DFT results

Compound; System; Functional; Remark; Result
bare (111)-oriented aluminum surface; ordered monolayer of the phosphonic acid C12H11O3P (R-PO(OH)2 → RPO3H* + ½ H2, R = biphenyl-4-yl); r2SCAN+rVV10 on rev-vdW-DF2 geometries; "this kind of calculation missed its lab check; at one density or more, a proton has passed between the heads, so the equation gives their average form"; optimal packing density among 3.63, 4.15 and 4.84 (lowest energy per molecule) 3.63 molecules/nm²
SiF2(CH3)2* fragmentation step giving SiF2CH3* + CH3* on an Pt(111) slab; -; harmonic transition-state theory on RPBE//rev-vdW-DF2; the reactant is unbound in this method, so this means little; "log10 kf(200 °C) in s⁻¹ -6.2; log10 kf(300 °C) in s⁻¹ -3.2; log10 kf(400 °C) in s⁻¹ -1.1"
Pca2₁ HfO2 with 6.25% Li on cation sites, compensated by vacancies on 4.69% of O sites; stress-free, one quasi-random Hf30Li2O61 cell, uniform polarization reversal through the tetragonal structure; r2SCAN+rVV10; "this method missed its lab check; the tetragonal structure is distorted; real films switch at far lower fields"; "intrinsic coercive field from the maximum slope of the switching path, forward 9.1 MV/cm; theoretical intrinsic coercivity from the steepest slope of the polarization-reversal path, backward 11.8 MV/cm"
amorphous gallium-zinc oxide (1:5 Ga:Zn); "Ga atom (bonded to 4 O; 2.95 Å from the defect) at an O vacancy holding one H (charge +1; as H on metal; the missing O was bonded to 4 Zn; nearest metals Zn at 1.9 Å, Zn at 2.0 Å, Zn at 2.0 Å, Zn at 2.4 Å and Zn at 3.1 Å)"; r2SCAN; "not checked against measurements; a learned potential made the glass; without the cell's charged background, about 0.2 eV higher per unit of positive charge; with the core hole its sign may differ"; "initial-state chemical shift of the Ga 1s binding energy from its mean in the defect-free film -0.61 eV; initial-state ΔBE(Ga 1s) vs. the same atom without the defect -0.27 eV"
BAs (F-43m) with Cd on 6.25% of the B sites (2.3×10²¹ cm⁻³); periodic array of neutral dopants, at the undoped r2SCAN lattice, no spin-orbit coupling; r2SCAN; the same calculation in HSE06 missed its lab check; "m_opt (pristine host, rigid-band model, equal hole density) 0.379 m_e; unscreened plasma energy Ep for an equal density of holes in the frozen band structure of the undoped crystal 2.88 eV"
β-silicon nitride; H substituting for N, 2c (on the threefold axis) N site, charge -2, H relaxed off the site, like an interstitial beside a vacancy, no free-carrier scattering, 1e20 defects/cm³; r2SCAN + T-matrix and Boltzmann transport; "this method missed its lab check on dopants that give free carriers; the defect's scattering is probably a little low; this method makes the pure crystal's conductivity far too high"; "κL (⊥ c, 300 K) 75.3 W/mK; phonon thermal conductivity parallel to the c-axis at T = 300 K 143 W/mK"
amorphous phase of In-Ga-Zn-O with 2:1:3 cation stoichiometry; hydroxyl's H at an O vacancy holding two H (charge +2); HSE06 on r2SCAN geometries; "such values missed their lab check, which had only other elements; a learned potential made the glass; some sites include a lasting rearrangement of the glass"; "arithmetic mean of the ²H C_Q magnitudes at 7 sites 0.216 MHz; ²H quadrupole coupling e²qQ/h (C_Q), smallest magnitude among 7 sites 0.119 MHz; largest absolute ²H quadrupole coupling constant C_Q among 7 sites 0.302 MHz; spread (1 s.d.) in the absolute value of the nuclear quadrupole coupling constant C_Q of ²H among 7 sites 0.067 MHz"
orthorhombic MgZnO2 (Pmc2₁) doped with Ce at 3.12% of the Mg sites, i.e. 6.6×10²⁰ Ce per cm³; ordered alloy, periodic array of neutral dopants, at the undoped r2SCAN lattice, no spin-orbit coupling; r2SCAN; not checked against measurements; "relative band velocity at EF (doped/undoped, with the dopant-array band-folding correction) 0.96; unfolded spectral weight at the Fermi wave vector kF 93 %; proportion of the band's wavefunction weight on Ce sites at E = EF 6.3 %; projection of the pristine host band onto the atom the dopant replaces, at the Fermi surface 0.3 %"
amorphous Ga-Zn oxide (Ga:Zn = 1:2); "Zn atom (bonded to 3 O; to 4 O without the defect; 3.34 Å from the defect) at an O vacancy holding one H (charge +1; as H on metal; the missing O was bonded to 1 Ga and 3 Zn; nearest metals Zn at 1.7 Å, Zn at 2.3 Å, Zn at 2.5 Å, Zn at 2.6 Å and Ga at 3.3 Å)"; LAK on r2SCAN geometries; "such values missed their lab check; a learned potential made the glass; includes a lasting rearrangement of the glass"; ⁶⁷Zn quadrupole coupling constant (C_Q) 57.7 MHz
CoCl2(10-14) with one added CoCl2 unit; reaction Co(NMe3)* + 2 Cl* → CoCl2(NMe3)(g) at the added Co atom (originally bonded to 4 Cl), 1.49 nm² cell; ωB97M-V//r2SCAN+rVV10; not checked against measurements; energy required for desorption of the etch product 2.18 eV
Mo(110) with no preadsorbed species; band of the Si-H stretch of SiH bonded to four Mo (one mode per cell) at the reacting site before the step SiH2* → SiH* + H* (earlier: SiH4 dissociates at its bond to H, then the fragment gives H to the face), 1.1 nm² cell; r2SCAN+rVV10; not checked against measurements; infrared intensity per cell for polarization perpendicular to the surface 34 km/mol
B1 magnesium oxide; F–Ti defect pair (F(O)–Ti(Mg)), in its lowest form at each charge; HSE06; "the supercell may bias an open shell's anisotropy; not checked against measurements"; "defect level E(+1/0) − Ev, hydrostatic strain with ΔV/V₀ = -1.5% 6.266 eV; defect level E(+1/0) − Ev, hydrostatic strain with ΔV/V₀ = +1.5% 6.188 eV; defect level (+1/0) above Ev with -2% biaxial strain in the (001) plane, in the energetically preferred orientation 6.208 eV; defect level (+1/0) above Ev with +2% biaxial strain in the (001) plane, in the energetically preferred orientation 6.022 eV; ε(+1/0) − E_VBM for the lowest-energy orientation under [110] uniaxial stress at -1% strain 6.185 eV; ε(+1/0) − E_VBM for the lowest-energy orientation under [110] uniaxial stress at +1% strain 6.135 eV"
α-gallium oxide; Au interstitial; DD-RSH-CAM; "a lower state may be missing; spin-orbit coupling matters here, and is left out; less sure for a partly filled d or f shell; an unsure finite-size correction; the host's gap may be too wide; the guest may have taken a host atom's site; this method missed its lab check"; "charge-state transition level (5+/4+) referenced to the VBM 1.80 eV; charge-state transition level (5+/4+) under the CBM 4.09 eV"
F2 adsorbed on fluorinated rutile SnO2(110), with 4.7 terminal F and 4.7 bridging F per nm²; coverage 0.78 per nm², intact; r2SCAN+rVV10; -; "surface distortion energy 0.00 eV; deformation energy of the adsorbate 0.00 eV; adsorbate-surface interaction energy relative to the deformed fragments -0.19 eV; nonlocal correlation contribution to the adsorption energy (dispersion) -0.10 eV; zero-point vibrational energy difference upon adsorption 0.02 eV; maximum adsorbate vibrational wavenumber (harmonic approximation) 1025 1/cm"
amorphous In-Zn oxide (In:Zn = 1:1); "O atom (neighbours In at 2.07 Å (which has 4 O), In at 2.08 Å (5 O), In at 2.14 Å (6 O), In at 2.43 Å (6 O); 2.52 Å from the defect) at an O vacancy holding two H (charge 0; as two H on metals; the missing O was bonded to 2 In and 2 Zn; nearest metals Zn at 2.0 Å, In at 2.1 Å, Zn at 2.5 Å, In at 2.7 Å and In at 3.4 Å)"; r2SCAN; "such values missed their lab check; a learned potential made the glass; the structure isn't a minimum in HSE06; the sign means little, as η is near 1"; "oxygen-17 quadrupolar coupling C_Q -1.90 MHz; electric field gradient asymmetry parameter 0.93"
amorphous indium-gallium oxide (2:1 In:Ga); "In atom (bonded to 5 O; 3.47 Å from the defect) at interstitial H (charge -1; as H on metal; nearest metals Ga at 1.6 Å, In at 2.3 Å, In at 2.9 Å, In at 3.5 Å and In at 3.6 Å)"; r2SCAN; "such values missed their lab check, which had only other elements; a learned potential made the glass; usually not the lowest form at this charge; includes a lasting rearrangement of the glass"; "C_Q(¹¹⁵In) 190 MHz; electric field gradient asymmetry parameter 0.77"